Computed values

At the HSE06 on r2SCAN geometries level, an O atom (bonded to 1 Ga and 2 Zn; 2.64 Å from the defect) at an O vacancy (charge +2; the missing O was bonded to 1 In, 1 Ga and 2 Zn; nearest metals Ga at 2.4 Å, In at 2.5 Å, Zn at 2.5 Å, Zn at 2.8 Å and Ga at 3.2 Å) in amorphous InGaZnO4 with a low mass density of 5.53 g cm⁻³ (remark: such values missed their lab check; a learned potential made the glass) shows a C_Q(¹⁷O) of 5.41 MHz.